Simulation summary

PBEsol predicts that the (11-20) surface of PtCdAl4 [R-3m] (8.5 Å film) has a mean distance to the nearest neighbour of 2.529 Å, a distance between the film's outermost nuclei of 7.128 Å and a shortest distance between two atoms of 2.424 Å. PBE+U predicts that Na2Li2InVO6 [Cm, #8] (remark: doubtful) has an electron effective mass of 4.29 electron masses.